DFT results

We ran ωB97M-V/SMD//B3LYP-D4 with no outer waters on [ScCl(H₂O)₇]²⁺(aq) (square antiprismatic, singlet) and found that its Sc partial atomic charge (IAO) is 1.38 e, its IAO atomic charge of the chlorine ligand is -0.58 e, its average H2O ligand charge (IAO) is 0.17 e and its IAO charge on the most positive H is 0.438 e. When the aqueous species Sc(OH)₂(H₂O)₄⁺ (octahedral, S = 0) is calculated with ωB97M-V/SMD//B3LYP-D4 with no outer waters (remark: a structure keeps a stray imaginary mode), the Sc partial atomic charge (IAO) is 1.37 e, the average H2O ligand charge (IAO) is 0.17 e, the IAO group charge averaged over the hydroxide ligands is -0.52 e and the IAO charge on the most positive H is 0.438 e. When [Sc(H₃SiO₄)(H₂O)₅]²⁺(aq) (octahedral, singlet, ligand bound by 1 O, protonated at O ×3; ligand, in any protonation state: silicate) is calculated with ωB97M-V/SMD//B3LYP-D4 with no outer waters, the Sc partial atomic charge (IAO) is 1.48 e, the IAO fragment charge of the H₃SiO₄ ligand is -0.45 e, the average H2O ligand charge (IAO) is 0.20 e and the IAO charge on the most positive H is 0.449 e.